Computed values

AuMg2N [R3m] | PBEsol | density of electronic states g(E) within roughly 0.2 eV on either side of the Fermi level: 0.152 states/eV per atom | avg. Fermi velocity v$_F$: 6.917 10⁵ m/s | VRH shear modulus G: 39.20 GPa | modulus of elasticity (Hill average): 103.7 GPa | C$_{11}$: 162.2 GPa | C$_{12}$: 70.85 GPa
Cd3Pt4Zn [I4/mmm] | r²SCAN+D3(BJ)-ATM | density of electronic states g(E) within roughly 0.2 eV on either side of the Fermi level: 0.240 states/eV per atom
Hf$_2$CrIn [#123], +2.4% [100] uniaxial strain | rev-vdW-DF2 | density of electronic states g(E) within roughly 0.2 eV on either side of the Fermi level: 0.714 states/eV per atom | avg. Fermi velocity v$_F$: 3.131 10⁵ m/s | E$_{strained}$ − E$_{unstrained}$: 3.895 meV/atom | tension-positive uniaxial stress: 2.714 GPa
HfV2N [P4/nmm], on the lattice of TiV2N | PBEsol | density of electronic states g(E) within roughly 0.2 eV on either side of the Fermi level: 0.904 states/eV per atom